Calculated properties

Crystal; Symmetry; Method; Result
FeNa2O6Re; R-3; r²SCAN+U; "principal EFG component V_zz at the Re site 1.59 ×10²¹ V/m²; EFG asymmetry (Re) 0.29; magnitude of C_Q(Re) 74.8 MHz; Re NQR frequency ν_NQR (highest line) 22.1 MHz; principal EFG component V_zz at the O site 4.23 ×10²¹ V/m²; EFG asymmetry (O) 0.15"
perovskite yttrium orthochromite; -; r²SCAN+U; "principal EFG component V_zz at the Y site -7.41 ×10²¹ V/m²; EFG asymmetry (Y) 0.27; principal EFG component V_zz at the Cr site 0.80 ×10²¹ V/m²; EFG asymmetry (Cr) 0.76; magnitude of C_Q(Cr) 2.91 MHz; Cr NQR frequency ν_NQR (highest line) 1.59 MHz"
AuCa2NNi; P4/mmm; r2SCAN; "principal EFG component V_zz at the Ca site -5.49 ×10²¹ V/m²; EFG asymmetry (Ca) 0.10; magnitude of C_Q(Ca) 5.42 MHz; Ca NQR frequency ν_NQR (highest line) 1.16 MHz; principal EFG component V_zz at the Ni site -2.21 ×10²¹ V/m²; EFG asymmetry (Ni) 0.00"
AsMnNiO6; P-31c; r²SCAN+U; "principal EFG component V_zz at the Ni site 0.13 ×10²¹ V/m²; EFG asymmetry (Ni) 0.00; magnitude of C_Q(Ni) 0.493 MHz; Ni NQR frequency ν_NQR (highest line) 0.247 MHz; principal EFG component V_zz at the Mn site 1.50 ×10²¹ V/m²; EFG asymmetry (Mn) 0.00"
C10H10F2N6O6; P21/c; r²SCAN+rVV10; "principal EFG component V_zz at the F site 28.9 ×10²¹ V/m²; EFG asymmetry (F) 0.09"
Sr2MgGa3Ge4; P-4m2; r2SCAN; "principal EFG component V_zz at the Sr site 0.34 ×10²¹ V/m²; EFG asymmetry (Sr) 0.62; magnitude of C_Q(Sr) 2.52 MHz; Sr NQR frequency ν_NQR (highest line) 0.407 MHz; principal EFG component V_zz at the Mg site -0.35 ×10²¹ V/m²; EFG asymmetry (Mg) 0.00"
C8H8Cd2N16; P21/c; r²SCAN+rVV10; "principal EFG component V_zz at the Cd site 6.81 ×10²¹ V/m²; EFG asymmetry (Cd) 0.07"
AcGaPd; P-6m2; r2SCAN; "principal EFG component V_zz at the Ga site 8.70 ×10²¹ V/m²; EFG asymmetry (Ga) 0.00; magnitude of C_Q(Ga) 36.0 MHz; Ga NQR frequency ν_NQR (highest line) 18.0 MHz"
BLa2Pt6Rh; R-3m; r2SCAN; principal EFG component V_zz at the B site -0.02 ×10²¹ V/m²
Ga5MgPt; P4/mmm; r2SCAN; "principal EFG component V_zz at the Mg site -0.10 ×10²¹ V/m²; EFG asymmetry (Mg) 0.00; magnitude of C_Q(Mg) 0.469 MHz; Mg NQR frequency ν_NQR (highest line) 0.141 MHz"
NbRhAs; Pnma; r2SCAN; "principal EFG component V_zz at the Nb site -3.94 ×10²¹ V/m²; EFG asymmetry (Nb) 0.40; magnitude of C_Q(Nb) 30.5 MHz; Nb NQR frequency ν_NQR (highest line) 5.02 MHz; principal EFG component V_zz at the Rh site 2.17 ×10²¹ V/m²; EFG asymmetry (Rh) 0.25"
Ag7S2Te2; C2/m; r2SCAN; "principal EFG component V_zz at the Te site 20.6 ×10²¹ V/m²; EFG asymmetry (Te) 0.58; principal EFG component V_zz at the S site 4.25 ×10²¹ V/m²; EFG asymmetry (S) 0.05; magnitude of C_Q(S) 7.14 MHz; S NQR frequency ν_NQR (highest line) 3.57 MHz"
Hf3Mn2Au; P4/mmm; r2SCAN; "principal EFG component V_zz at the Mn site 0.85 ×10²¹ V/m²; EFG asymmetry (Mn) 0.00; magnitude of C_Q(Mn) 6.80 MHz; Mn NQR frequency ν_NQR (highest line) 2.04 MHz"
Hf2Ru3Ga2; C2/m; r2SCAN; "principal EFG component V_zz at the Hf site 17.1 ×10²¹ V/m²; EFG asymmetry (Hf) 0.34; magnitude of C_Q(Hf) 1395 MHz; Hf NQR frequency ν_NQR (highest line) 295 MHz; principal EFG component V_zz at the Ga site -8.45 ×10²¹ V/m²; EFG asymmetry (Ga) 0.02"
Hf2TiNiRh2Al3; Amm2; r2SCAN; "principal EFG component V_zz at the Rh site 16.5 ×10²¹ V/m²; EFG asymmetry (Rh) 0.14"
GaNi2; P-3m1; r2SCAN; "principal EFG component V_zz at the Ga site 3.65 ×10²¹ V/m²; EFG asymmetry (Ga) 0.00; magnitude of C_Q(Ga) 15.1 MHz; Ga NQR frequency ν_NQR (highest line) 7.54 MHz"
MgMn2O(PO4)2; Pnma; r²SCAN+U; "principal EFG component V_zz at the Mg site 0.75 ×10²¹ V/m²; EFG asymmetry (Mg) 0.08; magnitude of C_Q(Mg) 3.62 MHz; Mg NQR frequency ν_NQR (highest line) 1.08 MHz"
As3NbV2; Pmc21; r2SCAN; "principal EFG component V_zz at the Nb site -2.92 ×10²¹ V/m²; EFG asymmetry (Nb) 0.88; magnitude of C_Q(Nb) 22.6 MHz; Nb NQR frequency ν_NQR (highest line) 3.52 MHz"
Bi4Pd; P4/nbm; r²SCAN+rVV10; "principal EFG component V_zz at the Pd site -2.03 ×10²¹ V/m²; EFG asymmetry (Pd) 0.00; magnitude of C_Q(Pd) 32.3 MHz; Pd NQR frequency ν_NQR (highest line) 9.70 MHz; principal EFG component V_zz at the Bi site -12.2 ×10²¹ V/m²; EFG asymmetry (Bi) 0.53"
AlCu2GaO7Sr2; Ima2; r²SCAN+U; "principal EFG component V_zz at the Sr site -7.91 ×10²¹ V/m²; EFG asymmetry (Sr) 0.62; magnitude of C_Q(Sr) 58.3 MHz; Sr NQR frequency ν_NQR (highest line) 9.41 MHz; principal EFG component V_zz at the Cu site -8.85 ×10²¹ V/m²; EFG asymmetry (Cu) 0.06"
AgI4LiPb; Imma; r²SCAN+rVV10; "principal EFG component V_zz at the Pb site -4.58 ×10²¹ V/m²; EFG asymmetry (Pb) 0.13"
AgBIr; Fdd2; r2SCAN; "principal EFG component V_zz at the Ag site 10.7 ×10²¹ V/m²; EFG asymmetry (Ag) 0.47; principal EFG component V_zz at the B site 1.12 ×10²¹ V/m²; EFG asymmetry (B) 0.89; magnitude of C_Q(B) 1.10 MHz; B NQR frequency ν_NQR (highest line) 0.620 MHz"
BiRhTe; Pmn21; r2SCAN; "principal EFG component V_zz at the Te site -10.3 ×10²¹ V/m²; EFG asymmetry (Te) 0.78"
BiMg4Pd; C2/c; r2SCAN; "principal EFG component V_zz at the Pd site -11.9 ×10²¹ V/m²; EFG asymmetry (Pd) 0.31; magnitude of C_Q(Pd) 190 MHz; Pd NQR frequency ν_NQR (highest line) 55.9 MHz; principal EFG component V_zz at the Bi site -25.0 ×10²¹ V/m²; EFG asymmetry (Bi) 0.65"